Simulation summary

compound & case & theory & remark & result \\
\hline
β-Si3N4(0001) with 6.0 NH2 and 6.0 NH per nm² & band of the umbrella of CH3 bonded to C (mixed with the wag of CH2 bonded to C and N; 4 modes per cell) at the reacting site after the step N-H* + Hf(NEtMe)4 → N-Hf(NEtMe)3* + HNEtMe, 1.5 nm² cell & r²SCAN+rVV10 & the product may have lower forms & contribution of the assigned motion to the band 56 % \\
CCC(ads) on Ru(0001) & - & optB88-vdW//rev-vdW-DF2 & the same calculation in rev-vdW-DF2 missed its lab check & formation energy relative to CH$_4$(g) and H$_2$(g) 4.45 eV \\
CF$_2$ adsorbate on the clean (110) surface of molybdenum & coverage 0.89 × 10¹⁴ cm⁻², molecular state & r²SCAN+rVV10 & this method missed its lab check; at best metastable, as a reacted form is lower in r2SCAN+rVV10 & E$_{slab}$+ads − E$_{slab}$ − E$_{ads}$,free -2.70 eV \\
two-atom system of uncharged Be and Br in free space & zero of energy at infinitely separated atoms, lowest electronic state obtained & scalar-relativistic ωB97M-V & not checked against measurements & interaction energy at a separation of 0.1 Å 9751.3 eV; interaction energy at a separation of 0.125 Å 6757.1 eV; interaction energy at a separation of 0.15 Å 4884.3 eV; interaction energy at a separation of 0.2 Å 2789.7 eV; interaction energy at a separation of 0.25 Å 1756.6 eV; interaction energy at a separation of 0.3 Å 1195.8 eV \\
*MoO(OH) → *MoO + *OH on the Si-terminated (112) facet of tetragonal-phase MoSi$_2$ & - & optB88-vdW//rev-vdW-DF2 & this method puts whole depositions too far uphill & ΔE$_r$ (each adsorbed species calculated separately) -0.29 eV \\
homonuclear pair of neutral bromine atoms in isolation & lowest-energy state found, zero impact parameter, as a function of c.m. collision energy & scalar-relativistic ωB97M-V & not checked against measurements & minimum internuclear distance at a collision energy of 1000 eV 0.616 Å; minimum internuclear distance at a collision energy of 3000 eV 0.431 Å \\
amorphous In-Ga-O with In:Ga = 3:1 & O atom (bonded to 4 In; 3.77 Å from the defect) at an O vacancy holding two H (charge +2; as one H on metal and a hydroxyl; the missing O was bonded to 1 In and 2 Ga; nearest metals In at 1.8 Å, Ga at 1.8 Å, Ga at 2.7 Å, Ga at 2.9 Å and Ga at 3.5 Å) & r²SCAN & such values missed their lab check; a learned potential made the glass & nuclear quadrupole coupling constant C_Q of ¹⁷O 2.03 MHz; electric field gradient asymmetry parameter 0.44 \\
amorphous InGaZnO4 (cooled at 270 K/ps) & O atom (bonded to 2 In and 1 Ga at 1.83 to 2.30 Å), defect-free, quenched sample 3 & LAK on r²SCAN geometries & such values missed their lab check; a learned potential made the glass & nuclear quadrupole coupling constant C_Q of ¹⁷O 4.82 MHz \\
wurtzite Al$_{0.75}$Sc$_{0.25}$N with 8.33% Y on the cation sublattice & (0001) epitaxial film, -2% biaxial strain, alloy modeled by one Al$_{32}$Sc$_{12}$Y$_4$N$_{48}$ SQS & r²SCAN & not checked against measurements & cell length a 3.221 Å; c 5.155 Å \\
baddeleyite-type HfO$_2$ & F in an interstitial position complexed with substitutional F on the O site, charge -1, spin 1/2, on the O site with 3 Hf at a mean 2.08 Å, about C1 symmetry, nucleus: Hf with 7 O at 2.07 to 2.30 Å, 3.27 Å from the atom with the most spin & DD-PBE0 on HSE06 geometries & hardly checked against measurements for such a metal; the orbital term is left out, and may be large; the isotropic part lacks core polarization & A$_{iso}$(¹⁷⁷Hf) -14.7 MHz; dipolar ¹⁷⁷Hf hyperfine coupling constant T (A∥ = a$_{iso}$ + 2T) 5.28 MHz \\
amorphous SiO2 with 4.1 OH per nm² & reaction [C2H3O2]* + Ta(NMe2)5 → NMe2* + [C2H3O2]Ta(NMe2)4 (Ta(NMe2)5 = pentakis(dimethylamido)tantalum) at a full inhibitor layer of acetic acid (bound by AcOH + OH* → C2H3O2* + H2O; 3.4 per nm²), 1.45 nm² cell & ωB97M-V//r²SCAN+rVV10 & not checked against measurements; one patch of a glass that a learned potential made; the slab has a lower form & reaction energy before product desorption, relative to the separated reactants -1.70 eV; E(separated products) − E(separated reactants) -0.82 eV \\
one Bi atom on free-standing monolayer 1H-WSe2 with O in place of one Se of the upper face & - & HSE06+rVV10 on r²SCAN+rVV10 geometries & the same calculation in r2SCAN+rVV10 missed its lab check & E$_b$ at the lowest-energy site, relative to the free atom (positive = bound) 0.50 eV; transition-state energy relative to the isolated atom, for passage through the sheet 5.27 eV; energy of the most strongly bound site measured from the adatom state on the pristine sheet -0.15 eV; transition-state energy for passing through the sheet, relative to an adatom on the pristine sheet 5.61 eV \\